First-principles data

formula  symmetry  theory  remark  result
phenacite-type germanium nitride  -  DFT (PBE)  -  calculated band gap 2.18 eV
orthorhombic VTa₂NbS₈  Pmmm  DFT (r2SCAN)  doubtful: it includes the strain energy of another functional's geometry  formation energy per atom -1.03 eV/atom